When the etch step (*Ge)GeF3 + H2O(g) → *GeH + GeF3(OH)(g) (H2O breaking the last Ge-Ge back bond; once the site has reacted with 2 HF) on germanium (100) surface in the 2×1 reconstruction with one hydrogen atom at each end of every dimer (cell area 1.28 nm²) is calculated with HSE06-D3(BJ)//r2SCAN+rVV10 (remark: its k-points omit Γ, so the gap may be too wide), the theoretical initial thin-slab band gap including surface states is 1.85 eV, the slab HOMO energy vs. vacuum before the reaction step is -5.67 eV, the lowest unoccupied level of the slab relative to the vacuum level before reaction is -3.82 eV and the theoretical thin-slab band gap including surface states at the transition state is 1.84 eV.
When the reaction B(CH3)3(g) → B(CH3)2* + CH3* (dissociative adsorption) at the two atoms of one dimer (bare Si and bare Si) on otherwise hydrogen-terminated Si(001)-2×1 surface (cell area 2.36 nm²) is calculated with HSE06-D3(BJ)//r2SCAN+rVV10 (remark: its k-points omit Γ, so the gap may be too wide), the theoretical band gap of the thin slab before the reaction step (surface states included) is 1.55 eV, the slab HOMO energy vs. vacuum before reaction is -5.34 eV, the slab LUMO energy relative to vacuum before the reaction step is -3.79 eV, the theoretical band gap of the thin slab at the transition state (surface states included) is 2.23 eV and the theoretical thin-slab band gap including surface states with the products adsorbed is 2.40 eV.
When the etch step SF4(g) → F (on 1 Mg) + SF3 (on 2 Mg and 1 O) (SF4 breaking its S-F bond) on pristine MgO(100) (cell area 1.41 nm²) is calculated with HSE06-D3(BJ)//r2SCAN+rVV10 (remark: the saddle covers only a later part of the step), the theoretical thin-slab band gap including surface states at the transition state is 4.65 eV.
When the etch step HF(g) → F (on 1 Al) + H (on 1 N) (HF splitting its H-F bond, starting over Al and N) on pristine AlN(10-10) (cell area 0.93 nm²) is calculated with HSE06-D3(BJ)//r2SCAN+rVV10, the theoretical initial thin-slab band gap including surface states is 3.89 eV, the slab HOMO energy vs. vacuum before the reaction step is -6.34 eV, the lowest unoccupied level of the slab relative to the vacuum level before reaction is -2.45 eV and the theoretical band gap of the thin slab with adsorbed products, including surface states is 3.82 eV.
We ran r2SCAN+rVV10 on the etch step (*N)3SiF + H2O(g) → (*N)2SiF(OH) + *NH (H2O breaking the Si-N back bond) on Si$_3$N$_4$ (amorphous, surface NH$_2$: 4.3 nm⁻², surface NH: 4.3 nm⁻²) (attack on the 1.74 Å bond of the Si with pre-reaction bonds to F (1.61 Å) and N (1.74, 1.74, 1.75 Å), in a cell of 1.16 nm²) (remark: its edge-sharing tetrahedra may be unusually reactive; one patch of a glass that a learned potential made; one site of one small amorphous model; the surface is metastable, as it has a lower form) and found that its theoretical band gap of the thin slab with adsorbed products, including surface states is 4.02 eV.
We ran HSE06-D3(BJ)//r2SCAN+rVV10 on a neutral Sb atom on Si's site in Si(110) covered with adsorbed hydrogen (cell area 1.25 nm²) (remark: its electronic state is in doubt; its k-points omit Γ, so the gap may be too wide) and found that its theoretical gap of the thin slab with its surface states (with Sb in the third atomic layer) is 0.13 eV, its highest occupied level of the slab (with Sb in the third atomic layer, relative to vacuum) is -3.43 eV, its lowest unoccupied level of the slab (with Sb in the third atomic layer, relative to vacuum) is -3.30 eV, its theoretical gap of the thin slab with its surface states (with Sb in the fourth atomic layer) is 0.13 eV, its highest occupied level of the slab (with Sb in the fourth atomic layer, relative to vacuum) is -3.50 eV and its lowest unoccupied level of the slab (with Sb in the fourth atomic layer, relative to vacuum) is -3.37 eV.
When the etch step *AlF2 + HCl(g) → *AlF2-Cl + H (on 1 O) (HCl splitting its H-Cl bond) on amorphous Al2O3 with 7.2 F per nm² (at a site with one Al that starts bonded to F at 1.65, F at 1.72, O at 1.79 and O at 1.82 Å, 1.11 nm² cell) is calculated with HSE06-D3(BJ)//r2SCAN+rVV10 (remark: one patch of a glass that a learned potential made; one site of one small amorphous model; the surface is metastable, as it has a lower form), the theoretical initial thin-slab band gap including surface states is 5.53 eV, the slab HOMO energy vs. vacuum before the reaction step is -9.28 eV, the lowest unoccupied level of the slab relative to the vacuum level before reaction is -3.74 eV, the theoretical thin-slab band gap including surface states at the transition state is 5.50 eV and the theoretical band gap of the thin slab with adsorbed products, including surface states is 4.88 eV.
When the etch step *Zn + *OH + HBr(g) → *Zn-Br + H2O(g) (HBr turning OH into H2O) on hydroxylated wurtzite ZnO(0001), with 5.6 bridging OH per nm² (cell area 1.08 nm²) is calculated with HSE06-D3(BJ)//r2SCAN+rVV10 (remark: the polar slab has an unscreened field), the theoretical initial thin-slab band gap including surface states is 2.83 eV, the slab HOMO energy vs. vacuum before the reaction step is -5.01 eV, the lowest unoccupied level of the slab relative to the vacuum level before reaction is -2.18 eV, the theoretical electronic gap of the thin product slab (surface states included, no gas-phase products present) is 2.90 eV, the slab HOMO energy vs. vacuum after reaction, with any gas-phase product removed is -6.04 eV and the E$_{LUMO}$ of the reacted slab (E$_{vac}$ = 0, any gas product removed) is -3.14 eV.
We ran HSE06-D3(BJ)//r2SCAN+rVV10 on the reaction Al(CH3)3(g) → Al(CH3)2* + CH3* (dissociative adsorption; Al(CH3)2 goes to the P atom and CH3 to the Ga atom) at two bonded surface atoms (bare Ga and bare P) on adsorbate-free GaP(110) (cell area 1.25 nm²) (remark: its k-points omit Γ, so the gap may be too wide) and found that its theoretical band gap of the thin slab before the reaction step (surface states included) is 2.34 eV, its slab HOMO energy vs. vacuum before reaction is -6.03 eV, its slab LUMO energy relative to vacuum before the reaction step is -3.69 eV, its theoretical band gap of the thin slab at the transition state (surface states included) is 2.38 eV and its theoretical thin-slab band gap including surface states with the products adsorbed is 2.40 eV.
We ran HSE06-D3(BJ)//r2SCAN+rVV10 on the reaction GaCH3(g) → GaCH3* (adsorption of a growth species) on clean Si(001)-2×1, with its top layer of Ge (cell area 2.36 nm²) (remark: its k-points omit Γ, so the gap may be too wide) and found that its theoretical gap of the thin slab with its surface states (before adsorption) is 1.27 eV, its highest occupied level of the slab (before adsorption, relative to vacuum) is -5.48 eV, its lowest unoccupied level of the slab (before adsorption, relative to vacuum) is -4.21 eV, its theoretical gap of the thin slab with its surface states (with the molecule adsorbed) is 1.17 eV, its highest occupied level of the slab (with the molecule adsorbed, relative to vacuum) is -5.22 eV and its lowest unoccupied level of the slab (with the molecule adsorbed, relative to vacuum) is -4.05 eV.
We ran r2SCAN+rVV10 on the etch step (*O)3SiCl + HF(g) → (*O)2SiClF + *OH (HF breaking the Si-O back bond) on OH-functionalized amorphous SiO$_2$ at 4.1 OH/nm² (at the Si atom initially coordinated to three O at 1.61, 1.63 and 1.64 Å and one Cl at 2.01 Å, breaking the 1.64 Å bond, 1.45 nm² supercell) (remark: one patch of a glass that a learned potential made; one site of one small amorphous model; the surface is metastable, as it has a lower form) and found that its theoretical initial thin-slab band gap including surface states is 6.13 eV, its theoretical thin-slab band gap including surface states at the transition state is 6.20 eV and its theoretical band gap of the thin slab with adsorbed products, including surface states is 6.42 eV.
We ran HSE06-D3(BJ)//r2SCAN+rVV10 on the etch step HF(g) → F (on 1 Zr) + H (on 1 O) (HF splitting its H-F bond, starting over Zr and O) on bare monoclinic ZrO2(001) (1.07 nm² cell) (remark: the surface is metastable, as it has a lower form) and found that its theoretical initial thin-slab band gap including surface states is 5.05 eV, its slab HOMO energy vs. vacuum before the reaction step is -8.05 eV, its lowest unoccupied level of the slab relative to the vacuum level before reaction is -3.00 eV and its theoretical band gap of the thin slab with adsorbed products, including surface states is 5.02 eV.
When a neutral Pb atom on Si's site in 2×1-reconstructed silicon (001) surface passivated with hydrogen (cell area 2.36 nm²) is calculated with HSE06-D3(BJ)//r2SCAN+rVV10 (remark: its k-points omit Γ, so the gap may be too wide), the theoretical gap of the thin slab with its surface states (with Pb in the sixth atomic layer) is 1.76 eV, the highest occupied level of the slab (with Pb in the sixth atomic layer, relative to vacuum) is -5.23 eV, the lowest unoccupied level of the slab (with Pb in the sixth atomic layer, relative to vacuum) is -3.48 eV, the theoretical gap of the thin slab with its surface states (with Pb in the ninth atomic layer) is 1.75 eV, the highest occupied level of the slab (with Pb in the ninth atomic layer, relative to vacuum) is -5.22 eV and the lowest unoccupied level of the slab (with Pb in the ninth atomic layer, relative to vacuum) is -3.48 eV.
When a neutral Al atom on Si's site in Si(110) covered with adsorbed hydrogen (cell area 1.25 nm²) is calculated with HSE06-D3(BJ)//r2SCAN+rVV10 (remark: its k-points omit Γ, so the gap may be too wide), the theoretical gap of the thin slab with its surface states (with Al in the top atomic layer, without that site's H) is 1.86 eV, the highest occupied level of the slab (with Al in the top atomic layer, without that site's H, relative to vacuum) is -5.16 eV and the lowest unoccupied level of the slab (with Al in the top atomic layer, without that site's H, relative to vacuum) is -3.30 eV.
When the etch step (*NH)2(*O)SiF + HF(g) → (*NH)(*O)SiF2 + *NH2 (HF breaking the Si-N back bond) on NH$_2$/OH/NH-terminated a-Si$_2$N$_2$O (1.7, 3.4 and 3.4 groups/nm², respectively) (Si–F = 1.59 Å, Si–O = 1.64 Å and Si–N = 1.69/1.71 Å at the reacting Si before scission of its 1.71 Å bond, 1.18 nm² supercell) is calculated with HSE06-D3(BJ)//r2SCAN+rVV10 (remark: its edge-sharing tetrahedra may be unusually reactive; one patch of a glass that a learned potential made; one site of one small amorphous model; the surface is metastable, as it has a lower form), the theoretical band gap of the thin slab with adsorbed products, including surface states is 5.18 eV.
We ran HSE06-D3(BJ)//r2SCAN+rVV10 on the reaction SiH4(g) → SiH3* + H* (dissociative adsorption; SiH3 goes to the P atom and H to the In atom) at two bonded surface atoms (bare In and bare P) on adsorbate-free InP(110) (cell area 1.47 nm²) (remark: its k-points omit Γ, so the gap may be too wide) and found that its theoretical band gap of the thin slab before the reaction step (surface states included) is 2.37 eV, its slab HOMO energy vs. vacuum before reaction is -5.83 eV, its slab LUMO energy relative to vacuum before the reaction step is -3.46 eV, its theoretical band gap of the thin slab at the transition state (surface states included) is 2.41 eV and its theoretical thin-slab band gap including surface states with the products adsorbed is 2.46 eV.
We ran HSE06-D3(BJ)//r2SCAN+rVV10 on the etch step *Ga + *OH + HCl(g) → *Ga-Cl + H2O(g) (HCl turning OH into H2O) on hydroxylated β-Ga2O3(010), with 5.8 terminal OH and 5.8 bridging OH per nm² (cell area 1.37 nm²) and found that its theoretical initial thin-slab band gap including surface states is 4.62 eV, its slab HOMO energy vs. vacuum before the reaction step is -7.80 eV, its lowest unoccupied level of the slab relative to the vacuum level before reaction is -3.18 eV, its theoretical electronic gap of the thin product slab (surface states included, no gas-phase products present) is 4.36 eV, its slab HOMO energy vs. vacuum after reaction, with any gas-phase product removed is -8.11 eV and its E$_{LUMO}$ of the reacted slab (E$_{vac}$ = 0, any gas product removed) is -3.75 eV.